DFT results

Within PBEsol (partly with r²SCAN force constants) + T-matrix and Boltzmann transport, a Li interstitial defect in zinc-blende InAs (net charge +1 per defect, number density 1 x 10^20/cm^3, scattering by free charge carriers excluded) (remark: the same calculation in r2SCAN missed its lab check on dopants that give free carriers; the defect's scattering is probably a little low; the host's gap nearly or wholly closes in this functional) is found to have a lattice thermal conductivity at 300 K (with only the defect's force-constant change, as if it had no mass) of 16.8 W/(m K).
Within PBEsol (partly with r²SCAN force constants) + T-matrix and Boltzmann transport, a Pt-for-C substitution in 3C-SiC (with 1 × 10²⁰ cm⁻³ of charge-neutral defects) (remark: the same calculation in r2SCAN missed its lab check; from a small supercell, whose images affect the defect strongly) is found to have a lattice thermal conductivity at 300 K (free paths limited by boundaries to 20 nm) of 28.0 W/(m K), a lattice thermal conductivity at 300 K (free paths limited by boundaries to 100 nm) of 57.9 W/(m K) and a lattice thermal conductivity at 300 K (free paths limited by boundaries to 1000 nm) of 85.5 W/(m K).